Simulation summary

At the DFT-r2SCAN level, KN4ScTaZr (R3m, rhombohedral) shows an average surface energy of the equilibrium crystal shape of 0.87 J/m2, a percentage of total facet area from the dominant form in the equilibrium morphology of 66 %, a flatness of the equilibrium crystal shape of 1.76, an elongation of the crystal's equilibrium form of 1, an ECS sphericity of 0.80 and a formation energy of a 5 nm nanoparticle of -1.411 eV atom⁻¹.
At the r2SCAN+rVV10 level, HHf20KTe8 (Pm, monoclinic) shows an average surface energy of the equilibrium crystal shape of 0.45 J/m2, a percentage of total facet area from the dominant form in the equilibrium morphology of 77 %, a flatness of the equilibrium crystal shape of 6.37, an elongation of the crystal's equilibrium form of 1.01, an ECS sphericity of 0.55 and a formation energy of a 5 nm nanoparticle of -0.333 eV atom⁻¹.
At the r2SCAN+rVV10 level, BeSb2Sr4Te2 (Pccm, orthorhombic) shows an average surface energy of the equilibrium crystal shape of 0.46 J/m2, a percentage of total facet area from the dominant form in the equilibrium morphology of 36 %, a flatness of the equilibrium crystal shape of 1.07, an elongation of the crystal's equilibrium form of 1.2, an ECS sphericity of 0.81 and a formation energy of a 5 nm nanoparticle of -1.265 eV atom⁻¹.
At the DFT-r2SCAN level, CaTi2VSb4 (calcium titanium vanadium antimonide) (Fmmm, orthorhombic) shows an average surface energy of the equilibrium crystal shape of 0.62 J/m2, a percentage of total facet area from the dominant form in the equilibrium morphology of 53 %, a flatness of the equilibrium crystal shape of 2.35, an elongation of the crystal's equilibrium form of 1.14, an ECS sphericity of 0.79 and a formation energy of a 5 nm nanoparticle of -0.497 eV atom⁻¹.
At the r2SCAN+rVV10 level, KCuSe (potassium copper selenide) (Pnma, orthorhombic) shows an average surface energy of the equilibrium crystal shape of 0.40 J/m2, a percentage of total facet area from the dominant form in the equilibrium morphology of 31 %, a flatness of the equilibrium crystal shape of 1.03, an elongation of the crystal's equilibrium form of 1.24, an ECS sphericity of 0.93 and a formation energy of a 5 nm nanoparticle of -0.695 eV atom⁻¹.
According to DFT-r2SCAN, rock-salt CSc has an average surface energy of the equilibrium crystal shape of 0.20 J/m2, a percentage of total facet area from the dominant form in the equilibrium morphology of 100 %, a flatness of the equilibrium crystal shape of 1, an elongation of the crystal's equilibrium form of 1, an ECS sphericity of 0.93 and a formation energy of a 5 nm nanoparticle of -0.232 eV atom⁻¹.
At the r2SCAN+rVV10 level, Hg2ZnMnTe4 (mercury zinc manganese telluride) (I-42m, tetragonal) (face: (0 0 1)) shows an average surface energy of the equilibrium crystal shape of 0.34 J/m2, a percentage of total facet area from the dominant form in the equilibrium morphology of 47 %, a flatness of the equilibrium crystal shape of 1.32, an elongation of the crystal's equilibrium form of 1, an ECS sphericity of 0.90 and a formation energy of a 5 nm nanoparticle of -0.251 eV atom⁻¹.
At the DFT-r2SCAN level, Bi3Cd2Gd3O13Te (C2/m, monoclinic) shows an average surface energy of the equilibrium crystal shape of 0.56 J/m2, a percentage of total facet area from the dominant form in the equilibrium morphology of 29 %, a flatness of the equilibrium crystal shape of 1.73, an elongation of the crystal's equilibrium form of 1.03, an ECS sphericity of 0.88 and a formation energy of a 5 nm nanoparticle of -1.996 eV atom⁻¹.
According to DFT-r2SCAN, Ba3O5Si (I4/mcm, tetragonal) has an average surface energy of the equilibrium crystal shape of 0.79 J/m2, a percentage of total facet area from the dominant form in the equilibrium morphology of 56 %, a flatness of the equilibrium crystal shape of 1, an elongation of the crystal's equilibrium form of 1.05, an ECS sphericity of 0.92 and a formation energy of a 5 nm nanoparticle of -3.050 eV atom⁻¹.
At the DFT-PBEsol level, LaHf2NbN4 (R-3m) shows an average surface energy of the equilibrium crystal shape of 1.37 J/m2, a percentage of total facet area from the dominant form in the equilibrium morphology of 89 %, a flatness of the equilibrium crystal shape of 1.01, an elongation of the crystal's equilibrium form of 1, an ECS sphericity of 0.83 and a formation energy of a 5 nm nanoparticle of -1.470 eV atom⁻¹.
According to r2SCAN+D4, Sb2Te3 (Pnma, orthorhombic) has an average surface energy of the equilibrium crystal shape of 0.24 J/m2, a percentage of total facet area from the dominant form in the equilibrium morphology of 36 %, a flatness of the equilibrium crystal shape of 1.42, an elongation of the crystal's equilibrium form of 1.64, an ECS sphericity of 0.86 and a formation energy of a 5 nm nanoparticle of -0.028 eV atom⁻¹.
According to r2SCAN+rVV10, ordered Hg0.25Zn0.75S (P63mc, hexagonal) has an average surface energy of the equilibrium crystal shape of 0.58 J/m2, a percentage of total facet area from the dominant form in the equilibrium morphology of 42 % and a flatness of the equilibrium crystal shape of 1.
At the r2SCAN+rVV10 level, Li3Ca2Rh9As7 (lithium calcium rhodium arsenide) (P-6, hexagonal) (face: (0 0 1)) shows an average surface energy of the equilibrium crystal shape of 1.36 J/m2, a percentage of total facet area from the dominant form in the equilibrium morphology of 43 %, a flatness of the equilibrium crystal shape of 1, an elongation of the crystal's equilibrium form of 1.06, an ECS sphericity of 0.96 and a formation energy of a 5 nm nanoparticle of -0.604 eV atom⁻¹.
According to r2SCAN+rVV10, Sr5Al2Sb6 (Pbam) has an average surface energy of the equilibrium crystal shape of 0.74 J/m2, a percentage of total facet area from the dominant form in the equilibrium morphology of 35 %, a flatness of the equilibrium crystal shape of 1.17, an elongation of the crystal's equilibrium form of 1.02, an ECS sphericity of 0.93 and a formation energy of a 5 nm nanoparticle of -0.799 eV atom⁻¹.
According to DFT-r2SCAN, V11S20 (vanadium sulfide) (C2/m, monoclinic) has an average surface energy of the equilibrium crystal shape of 0.16 J/m2, a percentage of total facet area from the dominant form in the equilibrium morphology of 58 %, a flatness of the equilibrium crystal shape of 2.29, an elongation of the crystal's equilibrium form of 1.51, an ECS sphericity of 0.74 and a formation energy of a 5 nm nanoparticle of -1.031 eV atom⁻¹.
According to r2SCAN+rVV10, NaSn2Sb2 (R-3m) (remark: with most of the surface rearranged) has an average surface energy of the equilibrium crystal shape of 0.48 J/m2, a percentage of total facet area from the dominant form in the equilibrium morphology of 46 %, a flatness of the equilibrium crystal shape of 1.05, an elongation of the crystal's equilibrium form of 1, an ECS sphericity of 0.95 and a formation energy of a 5 nm nanoparticle of -0.084 eV atom⁻¹.
At the DFT-r2SCAN level, the La-Ni-Ir compound La4Ni3Ir (Pmm2, orthorhombic) shows an average surface energy of the equilibrium crystal shape of 0.84 J/m2, a percentage of total facet area from the dominant form in the equilibrium morphology of 34 %, a flatness of the equilibrium crystal shape of 1.39, an elongation of the crystal's equilibrium form of 1.04, an ECS sphericity of 0.90 and a formation energy of a 5 nm nanoparticle of -0.243 eV atom⁻¹.
According to r2SCAN+U, Y4Cu2O9 (yttrium copper oxide) (P-421c, tetragonal) (remark: with most of the surface rearranged) has an average surface energy of the equilibrium crystal shape of 1.10 J/m2, a percentage of total facet area from the dominant form in the equilibrium morphology of 61 %, a flatness of the equilibrium crystal shape of 1, an elongation of the crystal's equilibrium form of 1.16, an ECS sphericity of 0.88 and a formation energy of a 5 nm nanoparticle of -2.724 eV atom⁻¹.
According to r2SCAN+rVV10, Ge4KNb16Te16 (P4/m, tetragonal) has an average surface energy of the equilibrium crystal shape of 0.19 J/m2, a percentage of total facet area from the dominant form in the equilibrium morphology of 64 %, a flatness of the equilibrium crystal shape of 1, an elongation of the crystal's equilibrium form of 7.53 and a formation energy of a 5 nm nanoparticle of -0.547 eV atom⁻¹.
According to DFT-r2SCAN, the Sc-W-Mo compound ScW2Mo (P4/nmm, tetragonal) has an average surface energy of the equilibrium crystal shape of 1.55 J/m2, a percentage of total facet area from the dominant form in the equilibrium morphology of 59 %, a flatness of the equilibrium crystal shape of 2.9, an elongation of the crystal's equilibrium form of 1, an ECS sphericity of 0.75 and a formation energy of a 5 nm nanoparticle of 0.297 eV atom⁻¹.
According to DFT-r2SCAN, CsHMg2O12RhSb3 (P-1, triclinic) (remark: with most of the surface rearranged) has an average surface energy of the equilibrium crystal shape of 0.88 J/m2, a percentage of total facet area from the dominant form in the equilibrium morphology of 30 %, a flatness of the equilibrium crystal shape of 1.03, an elongation of the crystal's equilibrium form of 1.9, an ECS sphericity of 0.85 and a formation energy of a 5 nm nanoparticle of -1.708 eV atom⁻¹.
According to r2SCAN+rVV10, TlInP2 (thallium indium phosphide) (I-42d, tetragonal) (face: (0 0 1)) has an average surface energy of the equilibrium crystal shape of 0.70 J/m2, a percentage of total facet area from the dominant form in the equilibrium morphology of 38 %, a flatness of the equilibrium crystal shape of 1, an elongation of the crystal's equilibrium form of 1.09, an ECS sphericity of 0.94 and a formation energy of a 5 nm nanoparticle of 0.061 eV atom⁻¹.
According to r2SCAN+rVV10, Li8Ga3C18 (lithium gallium carbide) (P3m1, trigonal) has an average surface energy of the equilibrium crystal shape of 0.61 J/m2, a percentage of total facet area from the dominant form in the equilibrium morphology of 81 %, a flatness of the equilibrium crystal shape of 8.04, an elongation of the crystal's equilibrium form of 1 and an ECS sphericity of 0.49.
According to DFT-r2SCAN, NaTi4W18Bi4 (P4/mmm) has an average surface energy of the equilibrium crystal shape of 0.65 J/m2, a percentage of total facet area from the dominant form in the equilibrium morphology of 79 %, a flatness of the equilibrium crystal shape of 7.27, an elongation of the crystal's equilibrium form of 1, an ECS sphericity of 0.51 and a formation energy of a 5 nm nanoparticle of 0.126 eV atom⁻¹.